| formula | space group | functional | result |
|---|---|---|---|
| B2 PdBe | Pm-3m | r²SCAN | electron occupation of the 4d subshell per palladium atom 9.2; normalized first moment of the occupied Pd 4d projected density of states about E_F -4.27 eV |
| monoclinic Pt4Ni3W2 | C2/m, #12 | r²SCAN | C46 13.5 GPa |